Simulation summary

orthorhombic Hf2Ni3 (Cmce) by DFT-HSE06 → E_form -0.33 eV per atom
TiAl12 (Im-3) by DFT-HSE06 (remark: doubtful: it includes the strain energy of another functional's geometry) → E_form -0.08 eV per atom
tetragonal Zr4PtAg (P4/mmm) by DFT-PBEsol → E_form -0.42 eV per atom
triclinic Cu4SiGeS6 (P1) by PBEsol+D3(BJ) (remark: doubtful: it includes the strain energy of another functional's geometry) → E_form -0.46 eV per atom
tetragonal Ta8Pb (I4/mmm) by SevenNet-0 (machine-learned potential) → E_form 0.11 eV per atom
monoclinic CaOF (C2/m) by DFT-r2SCAN → E_form -3.20 eV per atom
AuBi2Sb (R-3m) by SevenNet-l3i5 (machine-learned potential) → E_form -0.02 eV per atom
tetragonal Rh2Pt (I4/mmm) by PET-OMAD-S (machine-learned potential) → E_form -0.03 eV per atom
SnSi7GeC (Cm) by DFT-HSE06 → E_form 0.21 eV per atom
AlPSiS (P3m1) by DFT (LDA) → E_form -0.54 eV per atom
Ta4CoSi (I422) by DFT (LDA) (remark: doubtful: it includes the strain energy of another functional's geometry) → E_form -0.45 eV per atom
Mg5VO6 (C2/m) by mBEEF (remark: doubtful: it includes the strain energy of another functional's geometry) → E_form -2.87 eV per atom
Rh2NiGe (Fm-3m) by vdW-DF-C09 (remark: doubtful: it includes the strain energy of another functional's geometry) → E_form -0.25 eV per atom
tetragonal AuInSn (P4_2/mmc) by DFT-PBEsol → E_form -0.21 eV per atom
orthorhombic SrAg2GaSn (Imm2) by PET-OMAD-S (machine-learned potential) → E_form -0.36 eV per atom
trigonal Ru7Ir5 (P3m1) by DFT-r2SCAN → E_form -0.02 eV per atom
monoclinic Ti2WCo3Al2Ge (Pm) by DFT-r2SCAN → E_form -0.24 eV per atom
monoclinic Hf2VTe6 (C2/m) by MACE-MPA-0 (machine-learned potential) (remark: doubtful: it includes the strain energy of another functional's geometry) → E_form -0.66 eV per atom
BaRuRhP2 (I-4m2) by DFT-HSE06 (remark: doubtful: it includes the strain energy of another functional's geometry) → E_form -1.18 eV per atom
Hf5NbRu6 (Immm) by PET-MAD-S 1.6 (machine-learned potential) → E_form -0.78 eV per atom
WRh5 (P-62m) by DFT-r2SCAN → E_form -0.18 eV per atom
orthorhombic CoNi5 (Cmmm) by DFT-HSE06 (remark: doubtful: it includes the strain energy of another functional's geometry) → E_form -0.11 eV per atom
monoclinic MgLaCuAsP (Cm) by DFT-PBEsol → E_form -0.88 eV per atom
tetragonal Nb2MoSi2 (P4/mbm) by PET-MAD-S 1.6 (machine-learned potential) → E_form -0.61 eV per atom
cubic TiPdZn2 (F-43m) by rMS-RPBEl (remark: doubtful: it includes the strain energy of another functional's geometry) → E_form -0.43 eV per atom
TiWCr2N2 (P4mm) by OFR2 (remark: doubtful: it includes the strain energy of another functional's geometry) → E_form -0.79 eV per atom
triclinic Ta3WCo6 (P1) by DFT-HSE06 (remark: doubtful: it includes the strain energy of another functional's geometry) → E_form 0.30 eV per atom
rhombohedral CuAl3 (R-3m) by DFT-HSE06 (remark: doubtful: it includes the strain energy of another functional's geometry) → E_form -0.05 eV per atom
trigonal Hf3ZrRe8 (P3m1) by DFT-r2SCAN → E_form -0.45 eV per atom
orthorhombic Ni2HfSi (Pmma) by SevenNet-l3i5 (machine-learned potential) → E_form -0.64 eV per atom
rhombohedral MgCdSeTe (R3m) by DFT-HSE06 → E_form -0.95 eV per atom
orthorhombic Pt8ZnCd5Al2 (Amm2) by DFT-r2SCAN → E_form -0.55 eV per atom